DFT results

formula, symmetry, theory, average net Bader charge per Ba atom [e], average net Bader charge per Mg atom [e], average net Bader charge per Ga atom [e]
BaMgGa3, Cmcm, r2SCAN, 1.20, 1.40, -0.86